Simulation summary

At the r2SCAN+U level, Ti7O13 (space group P-1) shows a formation energy relative to the convex hull of 3 meV per atom and a ρ_calc of 4.23 g/cm³.

According to r2SCAN, SnCu3Ba4O9 (space group Pm-3n) has a Ba RMS displacement per axis at 0 K of 0.035 Å, a Cu RMS displacement per axis at 0 K of 0.039 Å, a Sn RMS displacement per axis at 0 K of 0.029 Å and an O RMS displacement per axis at 0 K of 0.061 Å.

At the r2SCAN+U level, FeCsO2 (space group Fd-3m) shows a formation energy relative to the convex hull of 23 meV per atom and a ρ_calc of 4.71 g/cm³.

At the r2SCAN+rVV10 level, AgYSrTe3 (space group Pnma) shows a max. phonon frequency of 195 cm-1, an ω_LO,max at Γ of 195 cm-1, a phonon band centre of 101 cm-1, a Debye temperature from the mean lattice vibrational frequency of 194 K, a maximum phonon gap width Δω_max of 0 cm-1 and a zero-point energy of 18.8 meV per atom.

At the r2SCAN+rVV10 level, ErSeI (space group Pmmn) (T = 300 K) shows a median speed of the phonons responsible for heat conduction along the easiest heat-flow direction of 1.3 km/s and a median heat-carrier lifetime in the most thermally conductive direction of 14 ps.

According to r2SCAN, Bi6SeO12 (space group R-3) (T = 300 K) has a phonon thermal conductivity (κ_ph) of 1.6 W m⁻¹ K⁻¹, a phonon thermal conductivity of the isotopically pure crystal of 1.6 W m⁻¹ K⁻¹, a κ_lat (grain size 100 nm) of 1.4 W m⁻¹ K⁻¹, a lattice heat diffusivity of 0.72 mm²/s, a volumetric heat capacity at constant volume of 2.29 MJ/(m³ K) and a heat-capacity-weighted mean anharmonic linewidth relative to frequency (%) of 4.8.

According to HSE06 + spin-orbit coupling, valence-band holes in Ge2TeS2 (space group Cc) has a peak thermoelectric power factor per relaxation time at 300 K of 9.7 ×10¹⁰ W/(m K² s), a peak thermoelectric power factor per relaxation time at 600 K of 24 ×10¹⁰ W/(m K² s) and a peak thermoelectric power factor per relaxation time at 900 K of 34 ×10¹⁰ W/(m K² s).

At the r2SCAN level, AlGaZnSe4 (space group I-4) shows a Zn RMS displacement per axis at 298 K of 0.112 Å, a Ga RMS displacement per axis at 298 K of 0.101 Å, an Al RMS displacement per axis at 298 K of 0.097 Å and a Se RMS displacement per axis at 298 K of 0.098 Å.

At the r2SCAN + spin-orbit coupling level, valence-band holes in scheelite-type hafnium(IV) silicate (space group I41/a) shows a Seebeck coefficient at 900 K and a carrier concentration of 1e+18 cm⁻³ of 853 uV/K, a Seebeck coefficient at 900 K and a carrier concentration of 1e+19 cm⁻³ of 655 uV/K, a Seebeck coefficient at 900 K and a carrier concentration of 1e+20 cm⁻³ of 456 uV/K and a Seebeck coefficient at 900 K and a carrier concentration of 1e+21 cm⁻³ of 261 uV/K.

According to PBEsol + spin-orbit coupling, D019 Ir3Mo has a Drude plasma frequency in the a direction of 5.0 eV and a c-axis plasma frequency of 5.2 eV.

At the r2SCAN level, lithium dysprosium tetraphosphate (LiDyP4O12) (space group C2/c) shows an avg. on-site spring constant k of Li of 67 N/m, an avg. on-site spring constant k of Dy of 215 N/m, an avg. on-site spring constant k of P of 1046 N/m and an avg. on-site spring constant k of O of 396 N/m.

According to HSE06 + spin-orbit coupling, RhAuS2 (space group R-3m) has an equilibrium electron-hole pair density of the undoped crystal at 900 K of 1.6e+16 cm^-3.

According to r2SCAN+U, Sr2YMn3O8 (space group P4/mmm) has a Sr RMS displacement per axis at 298 K of 0.082 Å, an Y RMS displacement per axis at 298 K of 0.068 Å, a Mn RMS displacement per axis at 298 K of 0.060 Å and an O RMS displacement per axis at 298 K of 0.089 Å.

According to HSE06 + spin-orbit coupling, conduction electrons in HgMgTe2 (space group P-4m2) has a Seebeck coefficient at 300 K and a carrier concentration of 1e+18 cm⁻³ of -215 uV/K, a Seebeck coefficient at 300 K and a carrier concentration of 1e+19 cm⁻³ of -73 uV/K and a Seebeck coefficient at 300 K and a carrier concentration of 1e+20 cm⁻³ of -39 uV/K.

According to HSE06, Al3ScC3 (space group P63/mmc) has a high-frequency dielectric constant of 9.06, a RI of 3.01, a birefringence magnitude of 0.177, a sub-bandgap reflectance of 0.251 and an electronic polarisability of 14.1 Å³ per formula unit.

At the r2SCAN level, tricopper silicide (Cu3Si) (space group Pmmn) shows an avg. on-site spring constant k of Cu of 107 N/m and an avg. on-site spring constant k of Si of 117 N/m.

According to r2SCAN + spin-orbit coupling, In2Zn2S5 (space group R3m) (remark: The undoped crystal's own electrons and holes change the coefficient by 10 μV/K or more up to 10¹⁹ per cm³ at 600 K and up to 10¹⁹ at 900 K, and the second set's often at heavier doping and lower temperature too. Those values, of which some even have their sign reversed, hang on the gap, and on giving electrons and holes the same relaxation time. r2SCAN usually makes a gap too narrow. HSE06 gives these bands a gap of 0.85 eV) has an intrinsic a-axis conductivity per unit relaxation time (σ_a/τ) at T = 300 K of 0.0015 ×10¹⁸ per Ω m s, an intrinsic a-axis conductivity per unit relaxation time (σ_a/τ) at T = 600 K of 0.13 ×10¹⁸ per Ω m s, an intrinsic a-axis conductivity per unit relaxation time (σ_a/τ) at T = 900 K of 0.66 ×10¹⁸ per Ω m s, an undoped electrical conductivity over relaxation time along the c axis at 300 K of 0.0013 ×10¹⁸ per Ω m s and an undoped electrical conductivity over relaxation time along the c axis at 600 K of 0.10 ×10¹⁸ per Ω m s.

According to r2SCAN, Sc2VO8As (space group I-4m2) (T = 300 K) has a grain-interior phonon thermal conductivity parallel to a at 100 nm grain size of 3.8 W m⁻¹ K⁻¹, a lattice thermal conductivity along the b axis within a single 100 nm grain of 3.8 W m⁻¹ K⁻¹ and a lattice thermal conductivity along the c axis within a single 100 nm grain of 3.6 W m⁻¹ K⁻¹.

At the r2SCAN+U level, Ag4Ni3Sb2O10 (space group C2/m) (at 300 K) shows a median mean free path of heat carriers of 110 nm, a median speed of heat-carrying phonons of 3.2 km/s and a median heat-carrier lifetime of 36 ps.

According to HSE06 + spin-orbit coupling, BeZnSi2As4 (space group I-4) has an intrinsic a-axis conductivity per unit relaxation time (σ_a/τ) at T = 900 K of 0.00037 ×10¹⁸ per Ω m s and an undoped electrical conductivity over relaxation time along the c axis at 900 K of 0.00037 ×10¹⁸ per Ω m s.

At the r2SCAN level, SrV2O6 (space group Pnma) shows an RMS atomic displacement (Sr, a axis, 298 K) of 0.099 Å, a u_rms(Sr) along b at 298 K of 0.075 Å, a root mean square atomic displacement (Sr, ∥ c, 298 K) of 0.090 Å, an RMS atomic displacement (V, a axis, 298 K) of 0.066 Å, a u_rms(V) along b at 298 K of 0.064 Å and a root mean square atomic displacement (V, ∥ c, 298 K) of 0.084 Å.

At the r2SCAN level, chalcopyrite ZnSnN2 (space group I-42d) (at 600 K) shows a κ_ph ∥ a of 21 W m⁻¹ K⁻¹, a lattice thermal conductivity along the b axis of 21 W m⁻¹ K⁻¹ and a c-axis lattice thermal conductivity of 24 W m⁻¹ K⁻¹.

According to r2SCAN, Be2BO3F (space group R-3c) has an effective LO phonon energy ħω_LO of 122 meV.

At the r2SCAN level, Ta3Sb(PO4)6 (space group R3) (remark: signs depend on the cell's orientation) shows a piezoelectric stress coefficient e11 of -0.22 C m⁻², a piezoelectric stress coefficient e14 of -0.03 C m⁻², a piezoelectric stress coefficient e15 of -0.11 C m⁻², a piezoelectric stress coefficient e22 of -0.39 C m⁻², a piezoelectric stress coefficient e31 of -0.14 C m⁻² and a piezoelectric stress coefficient e33 of 0.05 C m⁻².